When tungsten diboride (WB2) [R-3m] is calculated with DFT (PBEsol), the heat of formation is -0.39 eV atom⁻¹.
When AuAg4 [Immm] is calculated with SCAN+rVV10, the electronic density of states near the Fermi level (within about 0.2 eV) is 0.232 states/eV per atom.
We ran MACE-MPA-0 (machine-learned potential) on BaPbSe2 [P63/mmc] and found that its cell volume per atom is 33.6 Å³/atom.
We ran DFT (PBEsol) on LiAgAl2Te4 [I-4] and found that its calculated bandgap energy is 1.80 eV.